Task: estimate the SCAN result for substitutional tantalum on the molybdenum site in MoWS2Te2 (P-6m2) (1 out of 4) (remark: doubtful: it includes the strain energy of another functional's geometry).
Answer: energy of substitution -1.43 eV

Task: estimate the SevenNet-l3i5 (machine-learned potential) result for substitutional oxygen on the nitrogen site (site 3 of 3) in InSc5N6 (P-3m1) (1 out of 18).
Answer: energy of substitution -2.91 eV

Task: estimate the TPSS result for substitutional bismuth on the silicon site in β-MoSi2 (1 out of 18) (remark: doubtful: it includes the strain energy of another functional's geometry).
Answer: energy of substitution 4.63 eV

Q: What does MACE-MPA-0 (machine-learned potential) give for substitutional tin on the bismuth site in a sheet of BiSbSTe2 (1 out of 4)?
A: The energy of substitution is 0.06 eV.

Task: estimate the MACE-MPA-0 (machine-learned potential) result for substitutional carbon on the nitrogen site (site 2 of 6) in AlScN2 (P3m1) (1 out of 18).
Answer: energy of substitution 4.13 eV

Q: What does DFT (PBEsol) give for Bi substituting for Mg in diopside (CaMgSi2O6) (C2/c) (1 in 4)?
A: The energy of substitution is 7.65 eV.

Task: estimate the SevenNet-l3i5 (machine-learned potential) result for oxygen at a substitutional site in cubic diamond (C) (1 out of 54).
Answer: energy of substitution 1.35 eV

Q: What does DFT (PBE) give for substitutional tin on the arsenic site (4-fold site) in CuYAs2 (P4/nmm) (1 out of 16)?
A: The energy of substitution is 1.47 eV.